{"compound": "a-InGaZnO4 (cooling rate 270 K/ps)", "system": "O atom (bonded to 2 In and 2 Zn; 3.56 Å from the defect) at interstitial H (charge +1; as a hydroxyl; nearest metals Zn at 2.4 Å, Zn at 2.5 Å, Zn at 2.6 Å, Ga at 2.6 Å and In at 2.6 Å)", "method": "LAK on r²SCAN geometries", "remark": "such values missed their lab check; a learned potential made the glass", "¹⁷O QCC (C_Q) [MHz]": 1.85}